- Ca2Cu2P2H (P-6m2): linear response in PBEsol electron-phonon coupling λ 0.28
- RhBO3 (C2/c): DFT (r2SCAN) magnetic moment 0.00 μB/atom
- ZrRuSi (P-62m): DFT (PBEsol) density 7.83 g/cm³, states at Fermi level 0.44 per eV per atom
- LiTlSe (P4/nmm): r2SCAN, of the electrons alone, at long wavelengths refractive index 2.766, birefringence 0.319
- CuZn5 (Cmmm): DFT (r2SCAN) volume 13.5 Å³/atom
- ordered Hg0.5Cd0.5 (P6/mmm): r2SCAN+rVV10 magnetic moment 0.00 μB/atom
- SnGeO3 (P-31m): hybrid DFT (HSE06) calculated least direct gap 4.51 eV
- Nb6AuAl (Pm-3): DFT (r2SCAN) formation energy -0.18 eV/atom
- RaGe(BO3)2 (R-3): hybrid DFT (HSE06) calculated least direct gap 6.00 eV
- NaBiTi2O6 (R-3): DFT (r2SCAN) density 6.16 g/cm³, energy above competing phases 25 meV/atom, cohesive energy 5.61 eV/atom [lab value: Na0.5Bi0.5TiO3 (alloy, rhombohedral perovskite, R3c): density = 6.01 g/cm³ (ceramic, X-ray density, powder XRD Rietveld)]
- SiO2 (Cmc21): r2SCAN+rVV10 formation energy -3.02 eV/atom [lab value: SiO2 (phase not stated): formation enthalpy = -908.3 kJ/mol (298 K)]
- SbAsO4 (P21/m): DFT (r2SCAN) electronic permittivity 3.91
- BeSi2As2 (I41/amd): PET-OMAD rise of pressure for each kelvin at fixed volume and 300 K by a learned potential 1.36 MPa/K
- HfI3 (P63/mcm): r2SCAN+D4 magnetic moment 0.00 μB/atom
- Sr3PbS4 (Pm-3m): DFT (r2SCAN) density-of-states mass of the electrons 0.80 mₑ, electron mass in the lightest direction 0.24 mₑ, electron mass in the heaviest direction 0.24 mₑ, electrons' distance to the next band at their edge 0.00 eV, density-of-states mass of the holes 0.19 mₑ, hole mass in the lightest direction 0.21 mₑ
- MoO2F2 (Cc): DFT (r2SCAN) magnetic moment 0.00 μB/atom
- Th2PtGe2 (P63mc): PET-OMat, Reuss's bound at 300 K (on a structure that the potential relaxed and DFT didn't) Reuss bulk modulus at 300 K by a learned potential 90 GPa
- AgNbMoO6 (Ima2): DFT (r2SCAN) magnetic moment 0.00 μB/atom
- KB4O6F (R3): hybrid DFT (HSE06) calculated least direct gap 7.40 eV
- TlZnGaSe4 (I-4): DFT (r2SCAN) hole mass in the heaviest direction 0.73 mₑ, holes' distance to the next band at their edge 0.00 eV, electrons' least distance to the next band, among the states near their edge 1.69 eV, holes' least distance to the next band, among the states near their edge 0.00 eV
- Cd2P2Se6 (R-3): derived from a calculation of effective masses (r2SCAN on HSE06+D3's structure, without spin-orbit coupling) mean electron mass within the layers in r2SCAN 0.16 mₑ
- YBiSb2O8 (C2): DFT (r2SCAN) formation energy -2.01 eV/atom
- KGeF3 (R3m): r2SCAN+rVV10 density 3.07 g/cm³, energy above competing phases 177 meV/atom, cohesive energy 4.10 eV/atom
- CsPbF3 (P4mm): r2SCAN+rVV10 calculated band gap 3.72 eV
- GaAlBiSb (R3m): hybrid DFT (HSE06) calculated least direct gap 0.40 eV
- Cs2HfSe2S (Cmcm): r2SCAN+rVV10 volume 35.6 Å³/atom
- CaI2 (C2/m): DFT (r2SCAN) electronic permittivity by r2SCAN 3.56
- SbAsF6 (Pm): DFT (r2SCAN) (remark: without LO-TO splitting) highest zone-center phonon 663 cm-1
- monoclinic Ga2Se3: the Wannier-Mott model (on r2SCAN's masses and permittivity) radius of the exciton by the Wannier-Mott model 30.1 Å, binding energy of the exciton by the Wannier-Mott model 0.034 eV
- NaSnF3 (R3c): DFT (r2SCAN) density 3.78 g/cm³, cohesive energy 4.03 eV/atom
- InS (Fm-3m): DFT (PBEsol) magnetic moment 0.00 μB/atom
- Pd5SnP (P4/mmm): DFT (r2SCAN) density 10.37 g/cm³, cohesive energy 4.43 eV/atom, states at Fermi level 0.444 per eV per atom